1. a-InGaZnO₄ obtained at a quenching rate of 3 K ps⁻¹, O atom (bonded to 2 Ga and 1 Zn; 3.95 Å from the defect) at interstitial H (charge -1; as a hydroxyl; nearest metals Zn at 2.4 Å, Ga at 2.5 Å, In at 2.6 Å, In at 2.7 Å and Zn at 3.0 Å): HSE06 on r²SCAN geometries (remark: such values missed their lab check; a learned potential made the glass; it may ionize in a larger cell; metals trap two of the electrons, and in HSE06 such forms are almost never as stable as charge +1; includes a lasting rearrangement of the glass) quadrupole coupling C_Q of ¹⁷O 4.99 MHz